First-principles data

We ran r2SCAN on orthorhombic tungsten phosphide (WP2) (space group No. 36) (r2SCAN-optimized geometry with lattice parameters a < c < b) and found that its areal ballistic conductance for transport normal to the (001) plane is 0.211 ×10¹⁵ S/m², its areal ballistic conductance for transport normal to the (100) plane is 0.193 ×10¹⁵ S/m², its areal ballistic conductance for transport normal to the (010) plane is 0.109 ×10¹⁵ S/m², its areal ballistic conductance for transport normal to the (110) plane is 0.189 ×10¹⁵ S/m², its areal ballistic conductance for transport normal to the (101) plane is 0.192 ×10¹⁵ S/m² and its areal ballistic conductance for transport normal to the (011) plane is 0.205 ×10¹⁵ S/m².
We ran r2SCAN on CaPtIn (space group Pnma) (r2SCAN structure, axes b < a < c) and found that its areal ballistic conductance for transport normal to the (001) plane is 0.355 ×10¹⁵ S/m², its areal ballistic conductance for transport normal to the (100) plane is 0.391 ×10¹⁵ S/m², its areal ballistic conductance for transport normal to the (010) plane is 0.541 ×10¹⁵ S/m², its areal ballistic conductance for transport normal to the (110) plane is 0.530 ×10¹⁵ S/m², its areal ballistic conductance for transport normal to the (101) plane is 0.383 ×10¹⁵ S/m² and its areal ballistic conductance for transport normal to the (011) plane is 0.514 ×10¹⁵ S/m².
We ran PBEsol on tetragonal lanthanum gallium chloride (La3Ga4Cl) (space group No. 140) (cell and coordinates from the r²SCAN meta-GGA) and found that its areal ballistic conductance for transport normal to the (001) plane is 0.257 ×10¹⁵ S/m², its areal ballistic conductance for transport normal to the (100) plane is 0.212 ×10¹⁵ S/m², its areal ballistic conductance for transport normal to the (110) plane is 0.203 ×10¹⁵ S/m², its areal ballistic conductance for transport normal to the (101) plane is 0.248 ×10¹⁵ S/m² and its areal ballistic conductance for transport normal to the (111) plane is 0.234 ×10¹⁵ S/m².
We ran LAK on C49 TiSi2 (space group Cmcm) (remark: not checked against measurements) and found that its areal ballistic conductance for transport normal to the (001) plane is 0.382 ×10¹⁵ S/m², its areal ballistic conductance for transport normal to the (100) plane is 0.365 ×10¹⁵ S/m², its areal ballistic conductance for transport normal to the (010) plane is 0.216 ×10¹⁵ S/m², its areal ballistic conductance for transport normal to the (110) plane is 0.358 ×10¹⁵ S/m², its areal ballistic conductance for transport normal to the (101) plane is 0.383 ×10¹⁵ S/m² and its areal ballistic conductance for transport normal to the (011) plane is 0.375 ×10¹⁵ S/m².
We ran PBEsol on orthorhombic Cu2GeSe3 (space group No. 44) (r2SCAN-optimized geometry with lattice parameters a < c < b) (remark: it has a gap, or nearly one, in some functional, so may be no metal) and found that its areal ballistic conductance for transport normal to the (001) plane is 0.0700 ×10¹⁵ S/m², its areal ballistic conductance for transport normal to the (100) plane is 0.101 ×10¹⁵ S/m², its areal ballistic conductance for transport normal to the (010) plane is 0.0442 ×10¹⁵ S/m², its areal ballistic conductance for transport normal to the (110) plane is 0.0975 ×10¹⁵ S/m², its areal ballistic conductance for transport normal to the (101) plane is 0.0948 ×10¹⁵ S/m² and its areal ballistic conductance for transport normal to the (011) plane is 0.0665 ×10¹⁵ S/m².
We ran PBEsol on hexagonal intermetallic Zr5Sn3 (space group No. 193) (cell and coordinates from the r²SCAN meta-GGA) and found that its areal ballistic conductance for transport normal to the (0001) plane is 0.322 ×10¹⁵ S/m², its areal ballistic conductance for transport normal to the (10-10) plane is 0.213 ×10¹⁵ S/m², its areal ballistic conductance for transport normal to the (11-20) plane is 0.216 ×10¹⁵ S/m² and its areal ballistic conductance for transport normal to the (10-11) plane is 0.293 ×10¹⁵ S/m².
When tetragonal intermetallic CaGa2Al2 (space group No. 139) (cell and coordinates from the r²SCAN meta-GGA) is calculated with HSE06, the areal ballistic conductance for transport normal to the (001) plane is 0.281 ×10¹⁵ S/m², the areal ballistic conductance for transport normal to the (100) plane is 0.457 ×10¹⁵ S/m², the areal ballistic conductance for transport normal to the (110) plane is 0.465 ×10¹⁵ S/m², the areal ballistic conductance for transport normal to the (101) plane is 0.436 ×10¹⁵ S/m² and the areal ballistic conductance for transport normal to the (111) plane is 0.454 ×10¹⁵ S/m².
When orthorhombic hafnium nickel germanide (HfNiGe) (space group No. 62) (r2SCAN cell and atomic positions, with c > a > b) is calculated with HSE06 (remark: its Fermi surface is small, so slight doping could change this greatly), the areal ballistic conductance for transport normal to the (001) plane is 0.0405 ×10¹⁵ S/m², the areal ballistic conductance for transport normal to the (100) plane is 0.0312 ×10¹⁵ S/m², the areal ballistic conductance for transport normal to the (010) plane is 0.0626 ×10¹⁵ S/m², the areal ballistic conductance for transport normal to the (110) plane is 0.0576 ×10¹⁵ S/m², the areal ballistic conductance for transport normal to the (101) plane is 0.0391 ×10¹⁵ S/m² and the areal ballistic conductance for transport normal to the (011) plane is 0.0594 ×10¹⁵ S/m².